Formula	Case	Functional	Remark	Result
bare W(110)	reaction [C11H26NSi]* + HfCp(NMe2)3 → NMe2* + [C11H26NSi]Hf(C5H5)(NMe2)2* (HfCp(NMe2)3 = (cyclopentadienyl)tris(dimethylamido)hafnium) at a full inhibitor layer of (dimethylamino)dimethyl(octyl)silane (bound by SiMe2(nOct)(NMe2) → SiC11H26N* + CH3*; 1.3 per nm²), 1.48 nm² cell	r2SCAN+rVV10	not checked against measurements; from a constrained structure, not a true saddle	transition-state level, with the zero of energy at the separated reactants 3.55 eV; ETS − EIS, with the adsorbed state as initial state (IS) 4.50 eV
bare c-TaN(100) (distorted)	reaction Hf(NEtMe)4 → C12H31HfN4* + H* (by C-H scission, with the H going to the surface's N; Hf(NEtMe)4 = tetrakis(ethylmethylamido)hafnium), 1.54 nm² supercell	optB88-vdW//r2SCAN+rVV10	not checked against measurements; a structure isn't fully relaxed; its electronic state is in doubt; the ideal slab's distortion is peculiar to this cell	reaction energy with the products still adsorbed and the surface annealed, referenced to the separated reactants -3.90 eV
Cu(111) (clean surface)	reaction Ru(tmm)(CO)3 → Ru(tmm)(CO)2* + CO* (Ru(tmm)(CO)3 = tricarbonyl(trimethylenemethane)ruthenium) at a full inhibitor layer of HCOOH (bound by HCOOH → CHO2* + ½ H2; 6.7 per nm²), less one molecule per cell,, 1.48 nm² supercell	optB88-vdW//r2SCAN+rVV10	not checked against measurements; from a constrained structure, not a true saddle; the inhibitors move aside, over an unknown barrier; the top may be a constrained point on the way into the layer	transition-state level, with the zero of energy at the separated reactants 0.57 eV; ETS − EIS, with the adsorbed state as initial state (IS) 1.46 eV; change in transition-state energy on inhibition, inhibited minus uninhibited, most favourable site on each surface 0.61 eV
non-crystalline RuO2 skin on Ru(0001) carrying 3.8 OH groups per nm² (native oxide of ruthenium, modelled)	reaction Ru(tmm)(CO)3 → Ru(tmm)(CO)2* + CO (Ru(tmm)(CO)3 = tricarbonyl(trimethylenemethane)ruthenium) at a full inhibitor layer of butanethiol (bound by BuSH + OH* → C4H9S* + H2O; 3.8 per nm²), 1.57 nm² periodic slab, gas held at 10 Pa	transition-state theory on r2SCAN+rVV10	not checked against measurements; a higher saddle may lie on the way; from a constrained structure, not a true saddle; one patch of a glass that a learned potential made; other bonds change too; the true top may be higher; with estimated vibrations	log10 of the pre-exponential factor for the reaction from the adsorbed state in s⁻¹ at 250 °C 12.8
Ru(0001) (clean surface)	reaction Ru(tmm)(CO)3 → C7H5O3Ru* + H* (by C-H scission; Ru(tmm)(CO)3 = tricarbonyl(trimethylenemethane)ruthenium) at a full inhibitor layer of 1,2-ethanedithiol (bound by ethanedithiol → C2H5S2* + ½ H2; 3.2 per nm²), 1.57 nm² supercell	r2SCAN+rVV10	not checked against measurements	transition-state level, with the zero of energy at the separated reactants 0.72 eV; ETS − EIS, with the adsorbed state as initial state (IS) 1.20 eV; change in transition-state energy on inhibition, inhibited minus uninhibited, most favourable site on each surface 4.35 eV; ΔEr for forming the adsorbed products from the non-interacting reactants 0.22 eV
amorphous HfO2 with 6.7 OH per nm²	reaction O-H* + ZnEt2 → O-ZnEt* + C2H6 (ZnEt2 = diethylzinc) at a full inhibitor layer of (dimethylamino)trimethylsilane (bound by SiMe3(NMe2) + H* → SiC3H9* + C2H7N; 2.5 per nm²), 1.19 nm² cell, gas at 10 Pa	transition-state theory on HSE06-D3(BJ)//r2SCAN+rVV10	not checked against measurements; one patch of a glass that a learned potential made; with estimated vibrations	Arrhenius activation energy of the reaction from the adsorbed state at 250 °C 0.45 eV; log10 of the forward rate constant from the adsorbed state (s⁻¹) at 250 °C 6.7; log10 of the rate constant of the reverse reaction in s⁻¹ at 250 °C -4.6; lg of the reactive collision probability at the surface at 250 °C -5.0
TiN(111), with a full layer of O in the places of the next N, and H on one O in three	reaction C5H13O2Si* + H2O → C5H14O3Si + H* at a full inhibitor layer of trimethoxy(propyl)silane (bound by Si(nPr)(OMe)3 + H* → SiC5H13O2* + CH4O; 1.8 per nm²), 1.62 nm² cell	r2SCAN+rVV10	this method missed its lab check on layers' densities and losses; other bonds change too	ETS − EIS, with the adsorbed state as initial state (IS) 2.61 eV; transition-state level, with the zero of energy at the separated reactants 1.92 eV; ΔEr for forming the adsorbed products from the non-interacting reactants -0.12 eV; reaction energy including product desorption, relative to the separated reactants 1.25 eV; desorption energy E_des of the gas-phase product 1.37 eV
amorphous SiO2 surface with an OH density of 4.1 nm⁻²	SiH2I2 adsorbed on a full inhibitor layer of (dimethylamino)trimethylsilane (bound by SiMe3(NMe2) + H* → SiC3H9* + C2H7N; 2.8 per nm²), less one molecule per cell,, 1.45 nm² supercell	transition-state theory on optB88-vdW//r2SCAN+rVV10	not checked against measurements; one patch of a glass that a learned potential made; the slab has a lower form; with estimated vibrations	log10 of the molecular desorption rate constant in s⁻¹ at 250 °C 11.7; log10 of the molecular desorption rate constant in s⁻¹ at 400 °C 12.9